Calculations on the (11-20) surface of Mg3Pd (P63/mmc) (11.5 Å film) with DFT (PBEsol) yield a WF of 3.87 eV.
With HISS, we obtain for the (110) face of SrTcO₃ (No. 12) (film 10.4 angstroms in thickness) an E_vac − E_CBM of 2.64 eV.
Calculations on the (110) surface of CoNiCu3 (I4mm) (5.3 Å film) with hybrid DFT (HSE06) (remark: doubtful: it includes the strain energy of another functional's geometry) yield a surface formation energy of 1.38 J m⁻².
With DFT (PBEsol), we obtain for Mn₂CoRh₅Al₈ (No. 139) a V/N of 12.7 Å^3/atom.
Calculations on the (010) surface of Ag2AlTe3 (Cc) (19.9 Å film) with DFT (PBEsol) yield a theoretical VBM–CBM gap of 0.00 eV.
Calculations on AuAl (No. 140) with DFT (r2SCAN) yield a V/N of 22.9 Å^3/atom.
With vdW-DF-cx, we obtain for a neutral Si vacancy (site 6 of 7) in TaSi7C8 (Cm) (32-atom cell, from the pure elements) (remark: doubtful: it includes the strain energy of another functional's geometry) an E_f of 5.63 eV.
With r2SCAN+SOC, we obtain for the (101̄0) face of Mg₆IrPd₂ (No. 164) (film 7.9 angstroms in thickness) a surface formation energy of 1.17 J m⁻².
Calculations on the (101) surface of MoPt5Cu4 (P4/mmm) (5.4 Å film) with MACE-MPA-0 (machine-learned potential) yield a surface formation energy of 1.71 J m⁻².
Calculations on Ge-site Be in wurtz-stannite Ag₂CdGeS₄ (1-in-4 replacement) with DFT (PBEsol) (remark: doubtful) yield a net spin magnetization integrated over the cell of 0.000 μB.
With DFT (r2SCAN), we obtain for ScHf₄Rh₅ (No. 123) a lattice parameter a of 3.264 Å, a c of 16.10 Å, a ρ_calc of 12.33 g/cm³, an average distance from each atom to its closest neighbor of 2.803 Å and a shortest interatomic distance of 2.780 Å.
Calculations on TaPdCu₄ (No. 216) with HSE12s yield an electronic density of states near the Fermi level (within about 0.4 eV) of 0.353 states/eV per atom.
With DFT (PBEsol), we obtain for the (010) face of magnesium ditelluride (No. 58) (film 14.1 angstroms in thickness) a theoretical minimum direct band gap of 0.643 eV.
With DFT (r2SCAN), we obtain for neutral Se on the S site (site 2 of 5) in a sheet of Hf₂TiS₅Se (relative to the pure elements, supercell of 27 atoms) an E_f of 0.42 eV.
Calculations on Cd₂Hg₂Zn₄SeS₇ (No. 6) with hybrid DFT (HSE06) (remark: doubtful: it includes the strain energy of another functional's geometry) yield an E_mix (ref. CdHgZn₂S₄ and CdHgZn₂Se₄, both R3m) of 0.065 meV atom⁻¹.
With DFT (PBEsol), we obtain for the (110) face of Sc₄ZrNi₅ (No. 123) (film 4.4 angstroms in thickness) a theoretical VBM–CBM gap of 0.00 eV.